First-principles data

Hf1 Se6 Sn2 (P-3m1), neutral V_{Se} center (site 1 of 3), relative to the pure elements, supercell of 36 atoms
functional: r²SCAN+D3(BJ)
formation enthalpy: 4.3 eV

MgCd5Se2Te4 (P3m1), neutral Cd vacancy (site 5 of 5), 36-atom cell, from the pure elements
functional: r²SCAN+D3(BJ)-ATM
formation enthalpy: 3.7 eV